amorphous In-Ga-Zn oxide (In:Ga:Zn = 1:1:4), Zn atom (bonded to 5 O; 3.85 Å from the defect) at interstitial H (charge +1; as a hydroxyl; nearest metals Ga at 2.5 Å, Zn at 2.5 Å, Zn at 2.6 Å, Zn at 2.7 Å and In at 2.8 Å) by r2SCAN (remark: not checked against measurements; a learned potential made the glass; without the cell's charged background, about 0.2 eV higher per unit of positive charge; with the core hole its sign may differ) => Zn 1s BE shift (initial state only) vs. mean Zn BE of the defect-free film -0.58 eV, initial-state contribution to the Zn 1s binding energy shift, referenced to the same atom with no defect present -0.01 eV
hydroxylated monoclinic HfO2(-111) (2.3 terminal + 2.3 bridging OH nm⁻²) after adsorbing 6.1 HF nm⁻², reaction HF(g) → HF(surface, split or whole), 1.31 nm² surface cell by HSE06//r2SCAN+rVV10 (remark: not checked against measurements; a rebuilt layer, which a real surface needn't reach) => average ΔE of reaction over the coverage range from zero to the present coverage -1.41 eV, average reaction energy from 4.6 per nm² to this coverage -1.00 eV
2 ML of pseudomorphic Pt on Ir(111) by r2SCAN+rVV10 (remark: the added element's arrangement is assumed) => workfunction 5.8 eV
ligand redistribution RhCl(CO)2(g) + Si2H6(g) → RhH(CO)2(g) + SiH3SiH2Cl(g) by ωB97M-V//ωB97X-D3(BJ) (remark: not checked against measurements) => enthalpy change of the reaction at 298 K -5.3 kJ mol⁻¹, Gibbs free energy change for the reaction at 100 °C and 1 bar -14.2 kJ mol⁻¹, Gibbs free energy change for the reaction at 200 °C and 1 bar -16.6 kJ mol⁻¹, Gibbs free energy change for the reaction at 300 °C and 1 bar -19.0 kJ mol⁻¹, Gibbs free energy change for the reaction at 400 °C and 1 bar -21.4 kJ mol⁻¹
β-Si3N4(0001) with surface densities of 6.0 nm⁻² for NH2 and 6.0 nm⁻² for NH, band of the antisymmetric N-H stretch of weakly hydrogen-bonded NH2 bonded to Si (the higher in wavenumber of 2 such; one mode per cell) at the reacting site after the step Mo(CO)6 → Mo(CO)5* + CO, cell area 1.5 nm² by r2SCAN+rVV10 (remark: such values missed their lab check in r2SCAN+rVV10; the product may have lower forms) => harmonic vibrational wavenumber ν̃ 3637 cm⁻¹, harmonic frequency with H replaced by D 2683 cm⁻¹
wurtzite-type GaN with magnesium substituted on 16.7% and niobium on 8.33% of the cation sites, zero stress, single Ga36Mg8Nb4N48 SQS, monodomain state by LDA (remark: not checked against measurements) => elastic constant C11 307 GPa, elastic constant C12 132 GPa, elastic constant C13 106 GPa, elastic constant C33 310 GPa, elastic constant C44 79 GPa
free pair of neutral manganese and palladium atoms, lowest-energy electronic state found by scalar-relativistic r2SCAN => energy of the next electron configuration found above the lowest at 0.25 Å separation 0.65 eV, energy of the next electron configuration found above the lowest at 0.35 Å separation 0.61 eV, energy of the next electron configuration found above the lowest at 0.6 Å separation 0.20 eV, energy of the next electron configuration found above the lowest at 0.7 Å separation 0.40 eV, energy of the next electron configuration found above the lowest at 0.8 Å separation 0.74 eV, energy of the next electron configuration found above the lowest at 0.9 Å separation 0.39 eV
the product complex of the gas-phase ligand exchange MoI4 + AlH3 → MoHI3 + AlH2I, triplet by PBE0-D3(BJ)//ωB97X-D3(BJ) (remark: not checked against measurements) => enthalpy minus the summed enthalpies of the isolated reactants, all at 298 K -142.3 kJ mol⁻¹
HBr adsorbed on hydroxylated α-Al2O3(0001), with 15.3 bridging OH per nm², coverage 0.73 per nm², intact by r2SCAN+rVV10 (remark: at best metastable, as a reacted form is lower in r2SCAN+rVV10) => surface preparation energy (distortion to the adsorption geometry) 0.20 eV, energy cost of distorting the adsorbate from its free geometry to its adsorbed geometry 0.07 eV, interaction energy of the deformed adsorbate and surface -0.66 eV, ΔEc,nl on adsorption (nonlocal dispersion term) -0.14 eV, ZPE change on adsorption 0.05 eV, harmonic wavenumber of the highest-frequency adsorbate mode 1791 cm⁻¹
Pb-doped m-ZrO2 (P21/c), 3.12 cat% Pb, with 1.56% compensating O vacancies, 0 GPa, Zr31PbO63 quasirandom supercell, single configuration by HSE06 on r2SCAN+rVV10 geometries (remark: not checked against measurements) => relative energy (polar Pca2_1 phase = 0) -45.2 meV per formula unit
tetragonal PbTiO3(001) thin film (space group P4mm) with platinum (001) top and bottom electrodes shorted together, 17 cation planes thick, ending in PbO, fcc Pt strained to fit the film, abrupt single-domain model, with La in place of all the outermost cations at its top interface, at the bottom electrode by RPBE on r2SCAN+rVV10 geometries (remark: the same calculation in r2SCAN+rVV10 missed its lab check; carriers spilled into the film in r2SCAN+rVV10, so barriers and fields reflect a pinned band edge, not the interface; a band edge is near the Fermi level in r2SCAN+rVV10, so carriers may spill into the film; includes any change in the interface's bonding) => ferroelectric modulation of the electron barrier height (polarisation away from minus towards the electrode) 0.17 eV
diamond-cubic germanium (Fd-3m), nickel at an interstitial site (Ni_i) by HSE06 (remark: an unsure finite-size correction; a lower state may be missing; spin-orbit coupling matters here, and is left out; less sure for a partly filled d or f shell; a charge may not be stable; this method missed its lab check) => (+/0) defect level above the top of the valence band 0.07 eV, (+/0) defect level below the bottom of the conduction band 0.69 eV
reaction Rh(MeCp)(chd)* + O* → Rh(cyclo[CH2CHCHCHCHCH])(MeCp)* + OH* on Rh(211), chd: 1,3-cyclohexadiene by r2SCAN+rVV10//rev-vdW-DF2 (remark: the same calculation in rev-vdW-DF2 missed its lab check; the slab's lower magnetic state isn't used) => activation energy relative to the separately adsorbed reactants 1.30 eV
the gas-phase abstraction TaH3Cp2 + OH → TaH2Cp2 + H2O by ωB97M-V//ωB97X-D3(BJ) (remark: this method missed its lab check on transition metals' reaction enthalpies; strong spin-orbit coupling is left out) => enthalpy change of the reaction at 298 K -230.6 kJ mol⁻¹, Gibbs free energy change for the reaction at 100 °C and 1 bar -235.3 kJ mol⁻¹, Gibbs free energy change for the reaction at 200 °C and 1 bar -236.4 kJ mol⁻¹, Gibbs free energy change for the reaction at 300 °C and 1 bar -237.4 kJ mol⁻¹, Gibbs free energy change for the reaction at 400 °C and 1 bar -238.3 kJ mol⁻¹
RuTi (Pm-3m), hydrogen at an interstitial site (H_i), H2 partial pressure of 1 bar, provided no compound precipitates by PBEsol on rescaled r2SCAN geometries (remark: not checked against measurements) => log10 of the equilibrium concentration of dissolved H in atoms per host atom at 100 °C -8.5, log10 of the equilibrium concentration of dissolved H in atoms per host atom at 400 °C -5.9, log10 of the equilibrium concentration of dissolved H in atoms per host atom at 800 °C -4.7
2H-MoSe2:Nb (P63/mmc, [Nb] = 3.2×10²⁰ cm⁻³, 2% of Mo sites), neutral dopants periodically arranged in the layered bulk, cell fixed to the undoped r2SCAN+rVV10 one, spin-orbit interaction omitted by LAK on r2SCAN+rVV10 geometries (remark: the same calculation in HSE06 missed its lab check) => theoretical band gap change of the undoped host at the same hole concentration in a jellium background 0.001 eV, conductivity effective mass of the undoped host with an equal hole concentration in jellium 0.945 m₀, unscreened intraband plasma energy ħω_p of the undoped host cell charged with an equal number of holes in jellium 0.686 eV
IGZO (P2/m), complex formed by tin on the indium site and antisite zinc on the gallium sublattice (Sn_In–Zn_Ga), Ga and Zn ordered in rows, charge +1, spin 1/2, on the In site with 6 O at a mean 2.19 Å, about Cs symmetry, nucleus: Zn with 4 O at 1.97 Å, part of the defect, 2.52 Å from the atom with the most spin by HSE06 (remark: the isotropic part lacks core polarization) => zinc-67 hyperfine interaction along the principal axis of weakest coupling -15.0 MHz, zinc-67 hyperfine interaction along the principal axis of intermediate coupling strength -20.8 MHz, largest-magnitude principal value of the ⁶⁷Zn hyperfine tensor -21.4 MHz
diamond (carbon), substitutional aluminum impurity (Al_C) by HSE06 (remark: not checked against measurements) => emission FWHM at 300 K for electron capture in charge state 0 0.40 eV
wurtzite Al0.83Sc0.17N with Ga on 50% of the cation sites, stress-free, one quasi-random Ga24Al16Sc8N48 cell by r2SCAN+rVV10 => crystallographic density 4.742 g/cm^3, effective polar phonon frequency (⊥ c) 583 cm⁻¹, effective polar optical phonon frequency parallel to the c axis 526 cm⁻¹
InAl7N8 (Cm), silver on the indium site (Ag_In), ordered compound, μi set to the pure elements by r2SCAN with HSE06 band edges + a polaron self-interaction correction (remark: not checked against measurements) => ΔHf (EF = E_VBM + Eg/2) 4.23 eV, q minimizing the formation energy E_f(q) at EF = Eg/2 above the VBM -1 e
TiN(100) (bare) vs. a-Si3N4 (NH2: 4.3 nm⁻², NH: 4.3 nm⁻²), initial uptake of tricarbonyl(2,3-dimethylbutadiene)ruthenium after the inhibitor butanethiol (100 Pa; a full layer wherever it stays), p_precursor = 10 Pa by transition-state theory on optB88-vdW//r2SCAN+rVV10 (no better than guessing on published processes) (remark: r2SCAN+rVV10 missed its lab check on sticking probabilities; first steps on ideal surfaces, not a film's selectivity; one patch of a glass that a learned potential made; the slab has a lower form; this approach missed its lab check on selectivity; uptake on TiN(100) may be too low) => orders of magnitude in uptake-rate ratio, TiN(100) over Si3N4, at 150 °C -48.9, orders of magnitude in uptake-rate ratio, TiN(100) over Si3N4, at 250 °C -40.1, orders of magnitude in uptake-rate ratio, TiN(100) over Si3N4, at 350 °C -34.2
gas-phase reaction MoO2Et2 → MoO2Et + Et by CCSD(T)//PBE0-D3(BJ) => ΔH_diss(298 K) of the bond 263.9 kJ mol⁻¹
electron-impact ion-pair formation from gas-phase ZrCl4(CO) giving ZrCl3(CO)⁺ and Cl⁻ by PBE0-D3(BJ)//ωB97X-D3(BJ) (remark: not checked against measurements) => thermodynamic energy threshold E_thr at 0 K 8.18 eV
amorphous In-Zn oxide (In:Zn = 5:1), O atom (bonded to 4 In; to 5 In without the defect; 3.57 Å from the defect) at an O vacancy (charge 0; the missing O was bonded to 3 In and 1 Zn; nearest metals In at 1.8 Å, Zn at 2.4 Å, In at 2.6 Å, In at 2.7 Å and In at 3.0 Å) by r2SCAN (remark: not checked against measurements; a learned potential made the glass; it may ionize in a larger cell; with the core hole its sign may differ) => O 1s BE shift (initial state only) vs. mean O BE of the defect-free film 0.01 eV, initial-state contribution to the O 1s binding energy shift, referenced to the same atom with no defect present 0.00 eV